- monoclinic Ca3Pd2Si4 (No. 12): DFT-r2SCAN minimum Pd–Si interatomic distance 2.43 angstrom, minimum Ca–Si interatomic distance 3.00 angstrom
- orthorhombic Ni14RuGe (No. 38): DFT-r2SCAN ruthenium site moment 0.76 μ_B
- tetragonal Ba2Pd4SnBi3 (No. 115): r2SCAN+rVV10 Sn 5p PDOS per atom integrated over occupied states 2.9, occupied Sn 5p band center relative to the Fermi level -2.60 eV, Bi 6s PDOS per atom integrated over occupied states 1.8, occupied Bi 6s band center relative to the Fermi level -11.18 eV, Bi 6p PDOS per atom integrated over occupied states 3.7, occupied Bi 6p band center relative to the Fermi level -2.89 eV
- trigonal Ti3P2S8 (No. 164): r2SCAN+rVV10 minimum P–S interatomic distance 2.14 angstrom, minimum Ti–S interatomic distance 2.41 angstrom
- La2Ga2Te (R-3m): r2SCAN+rVV10 unscreened Drude plasma frequency ħω_p 2.19 eV, lowest principal unscreened plasma frequency 2.06 eV, lowest-energy plasmon 13.74 eV, solar absorptance of an opaque sample 55 %, T_vis of a 10 nm film 31 %, bandwidth of hyperbolic dispersion 0.00 eV
- tetragonal FeNi2Ga3 (No. 123): DFT-r2SCAN DOS at the Fermi level 0.35 per eV per atom
- monoclinic C14H18Cl2N2S2 (No. 14): r2SCAN+rVV10 shifted to the HSE06 gap direct absorption onset at α = 1 μm⁻¹ 3.50 eV, theoretical E_onset − Eg 0.30 eV, direct absorption onset at α = 10 μm⁻¹ 4.06 eV, α_dir(589 nm) 0.00 per μm, ideal solar cell efficiency for a 0.5 μm thick absorber with direct absorption only 1.6 %
- Mn2RuPt9 (P4/mmm): DFT-r2SCAN theoretical electronic band gap Eg with SOC included 0.00 eV
- orthorhombic Dy2ReB6 (No. 55): DFT-r2SCAN colour parameter L* 70, a* (CIELAB colour) -1, b* value 0.00, CIELAB chroma C* 1
- monoclinic K3Ac2BiS6 (No. 12): r2SCAN+rVV10 E(VB) − E(VB−1) 0.17 eV
- tetragonal Ba5Al4Bi5 (No. 104): r2SCAN+rVV10 occupied Bi 6p band center relative to the Fermi level -1.53 eV
- tetragonal Mg12ZnGa3 (No. 123): DFT-r2SCAN Zn 3d PDOS per atom integrated over occupied states 10, occupied Zn 3d band center relative to the Fermi level -7.38 eV, Ga 4s PDOS per atom integrated over occupied states 1.7, occupied Ga 4s band center relative to the Fermi level -6.09 eV, Ga 4p PDOS per atom integrated over occupied states 3.6, occupied Ga 4p band center relative to the Fermi level -2.46 eV
- monoclinic K2YHfS4 (No. 10): DFT-r2SCAN cell volume per atom 23.8 A^3/atom
- tetragonal La2Rh4PdSb3 (No. 115): DFT-r2SCAN mean net atomic charge of La from Bader analysis 1.60 e, mean net atomic charge of Rh from Bader analysis -0.72 e, mean net atomic charge of Pd from Bader analysis -0.43 e, mean net atomic charge of Sb from Bader analysis 0.04 e
- monoclinic Li3Mn2TiSe6 (No. 12): DFT-r2SCAN Ti quadrupolar coupling constant CQ (absolute value) 2.39 MHz, maximum titanium nuclear quadrupole resonance (NQR) frequency 0.485 MHz
- Mg8Pt2In (C2/m): DFT-r2SCAN bandwidth of hyperbolic dispersion 0.00 eV, average imaginary part of the interband relative permittivity (800–2500 nm) 50